formula; symmetry; case; method; cell volume per atom [Å^3/atom]
ordered Mg0.25Cd0.75S; R3m, rhombohedral; -; DFT (LDA); 23.5
CuScSe2; Pmm2; at 0.5 GPa; r²SCAN+D3(BJ); 22.8
Au2BaGaGe; I-4m2, tetragonal; -1.5% biaxial strain in the (110) plane; rev-vdW-DF2; 23.4
MgNbOsGa; F-43m; -; PET-MAD-S 1.6+D3(BJ) (machine-learned potential); 15.2